First-principles data

| Compound | Space group | System | Theory | Remark | Result |
|---|---|---|---|---|---|
| wurtzite ZnO | - | O-site Cl next to O-site Cl | HSE06 | - | total magnetic moment in charge state +2 0 μ_B |
| Bi2Te3 | C2/m, #12 | self-localized electron | r2SCAN+rVV10 | no self-trapped carrier was found | energy gain upon self-trapping 0.00 eV |
| triclinic NiV2O6 | - | (11-1) face, top layer 3 O, then Ni, from the bulk band edges | HSE06 | - | electron affinity (EA) 5.00 eV |
| AgHg2GaS4 | I-42m, #121 | (001) face, top layer a half layer of Hg, then 2 S, from the bulk band edges | r2SCAN | - | ionization potential 5.55 eV |
| wolframite-type InNbO4 | - | (11-1) face, top layer O, then O and O, from the bulk band edges | HSE06 | - | electron affinity (EA) 3.59 eV |
| CsCl-type LaCd | Pm-3m, #221 | (110) face, top layer LaCd, then LaCd | r2SCAN | - | isotropic surface stress f (tensile positive) 0.8 N/m |
| BiIn2S4 | P4/nnc | - | r2SCAN+rVV10 | - | first-neighbor distance r(In–S) 2.48 Å; first-neighbor distance r(Bi–S) 2.83 Å |
| C16H16O5S | P-1 | N on O's site, site 2i at 0.38 0.75 0.55 | r2SCAN+rVV10 with HSE06 band edges | - | E(0/-) - E_VBM 2.82 eV; E_CBM - E(0/-) 0.99 eV |
| Sr2GeO4 | Fddd, #70 | self-trapped hole polaron | r2SCAN | - | energy gain upon self-trapping 0.73 eV; trap level above the valence band edge 2.05 eV; lattice deformation energy 1.32 eV |
| ZrTi4N | C2/c, #15 | (20-1) face, top layer a half layer of N, then ZrTi4 | r2SCAN | - | isotropic surface stress f (tensile positive) 0.9 N/m |
| β-Ga2O3 | C2/m, #12 | Ga-site Si next to O-site C | HSE06 | C_O–Si_Ga(+5) may not be converged | association energy ((C_{O}–Si_{Ga})^5+ from C_{O}^4+ + Si_{Ga}^+, > 0 is attractive) -0.89 eV |
| alpha-YSF | P4/nmm, #129 | Y-site Eu | r2SCAN with HSE06 band edges | - | E(0/-) - E_VBM 1.53 eV; E_CBM - E(0/-) 0.75 eV |
| InAl2N3 | Cmc21 | (110) surface, ending in InAlN over N, from the bulk band edges | HSE06 | - | electron affinity (EA) 2.76 eV |
| InAsS3 | Cmc21, #36 | S antisite on the In site | r2SCAN+rVV10 with HSE06 band edges | further charges may be stable | E(+/0) - E_VBM 1.49 eV; E_CBM - E(+/0) 0.01 eV |
| Fe(TeO3)F | P21/c, #14 | (011) face, top layer F, then F and TeO, from the bulk band edges | r2SCAN+U | - | ionization potential 8.11 eV |
| chalcopyrite MgSiP2 | I-42d | Mg and Si on each other's sites, charge: 0 | r2SCAN | - | ΔE for site exchange of a nearby atom pair 2.08 eV |
| MgCN2 | R-3m | Si on N's site | HSE06 | further charges may be stable | E(3+/+) - E_VBM 1.51 eV; E_CBM - E(3+/+) 3.58 eV; E(+/0) - E_VBM 2.38 eV; E_CBM - E(+/0) 2.70 eV; E(0/-) - E_VBM 2.95 eV; E_CBM - E(0/-) 2.13 eV |
| B2 YMg | - | (111) face, top layer Mg, then Y and, on the other side, top layer Y, then Mg | r2SCAN | - | average surface formation energy 1.20 J/m^2; half the trace of the mean surface stress tensor (tensile positive) 0.4 N/m |
| orthorhombic In2Mo3O12 | - | (100) face, top layer O, then O and MoO, from the bulk band edges | HSE06 | - | ionization potential 9.52 eV |
| alpha-Zn2SiO4 | - | (11-20) face, top layer a half layer of O, then 2 O and Zn2Si | r2SCAN | - | calculated surface band gap 2.81 eV |
| Cu2Al2Se3S | C2 | (110) surface, ending in Cu over Se, from the bulk band edges | HSE06 | - | ionization potential 5.84 eV |
| Ba2Pd(AsO4)2 | C2/m, #12 | (20-1) face, top layer Ba, then O | r2SCAN | - | γ_surf 0.53 J/m^2 |
| CaMgSi2O6 | C2/c, #15 | Si-site P | HSE06 | - | E(+/-) - E_VBM 4.44 eV; E_CBM - E(+/-) 2.06 eV |
| GdIn3 | Pm-3m | (110) surface, ending in 2 In over GdIn | r2SCAN | - | WF 4.02 eV |